Y impurity at the Σ5 (310)[001] symmetric tilt grain boundary in face-centered cubic Cu, energetically preferred site, 0.81 nm² of boundary area per solute atom by DFT-r2SCAN → shortest Y-Cu distance from the solute 2.77 Å, Bader charge of the Y solute 1.69 e, Voronoi volume of the Y solute 16.0 Å³